Mn at the Σ3 (110) twist grain boundary in bcc Mo, substituting for Mo, 2.37 solute atoms per nm² | r2SCAN (remark: the functionals differ on the solute's moment) | moment on the Mn solute atom 3.26 μB